[HSE] baddeleyite-type HfO2, N–Ca defect pair (N_O–Ca_Hf), charge -2, spin 1/2, on the O site with 4 Hf at a mean 2.20 Å, about C1 symmetry, nucleus: Hf with 6 O at 2.04 to 2.30 Å and 1 N at 2.14 Å, 2.14 Å from the atom with the most spin (remark: the isotropic part lacks core polarization): isotropic component of the ¹⁷⁷Hf hyperfine tensor = -19.3 MHz, axial part (A∥ − A_iso)/2 of the ¹⁷⁷Hf hyperfine tensor = 1.00 MHz